Simulation summary

GdSeO3Cl (space group Pnma), N substituting for O (2-fold site), 1 in 12 | GGA-PBEsol | substitution energy: 4.8 eV
Au2Al (space group Pnma), (100) surface, 10.2 Å film | r²SCAN (remark: doubtful) | mean density of states in a window of roughly ±0.2 eV centred on E$_F$: 0.325 states/eV per atom
tetragonal V$_5$Mo$_3$ intermetallic (space group #123) | GGA-PBEsol | theoretical E$_g$: 0.0 eV
monoclinic ordered Sr$_{0.25}$Ca$_{0.75}$HfO$_3$ (space group #6), P replacing O (site 4 of 8), 1 in 24 | GGA-PBEsol | M$_{tot}$ per cell: 1 Bohr magnetons | largest single-site spin moment (m$_{max}$): 0.446 Bohr magnetons
Y2Sc5N7 (space group C2/m), (100) surface, 10.2 Å film | r²SCAN | CBM depth below vacuum: 2.1 eV
orthorhombic niobium tungsten molybdenum sulfide NbW$_2$MoS$_8$ (space group #44) | TM | mean density of states in a window of roughly ±0.4 eV centred on E$_F$: 0.286 states/eV per atom
rhombohedral indium sulfide In$_2$S$_3$ (space group #167), As replacing S, 1 in 18 | r²SCAN | substitution energy: 2.3 eV
orthorhombic ordered Zr$_{0.625}$Ti$_{0.375}$N (space group #35), Hf replacing Zr (site 1 of 4), 1 in 10 | r²SCAN | unit-cell parameter a: 6.316 Å | lattice parameter b: 8.942 Å | unit-cell edge length c: 6.309 Å | mean dopant-site bond length (CN = 6): 2.207 Å | relative change in volume per atom: -0.262 %
MgPtPdAg (space group Pmmm), neutral Ag-on-Pt antisite, 32-atom cell | r²SCAN | mean density of states in a window of roughly ±0.4 eV centred on E$_F$: 0.328 states/eV per atom
tetragonal ruthenium oxide RuO$_2$ (space group #136), Zr replacing Ru, 25% Zr | r²SCAN | mean density of states in a window of roughly ±0.4 eV centred on E$_F$: 0.613 states/eV per atom
orthorhombic MgRhIn$_2$ intermetallic (space group #63) | HSEsol | mean density of states in a window of roughly ±0.2 eV centred on E$_F$: 0.292 states/eV per atom
rhombohedral YNi$_4$Ga$_2$Al intermetallic (space group #166) | HSE | theoretical E$_g$: 0.0 eV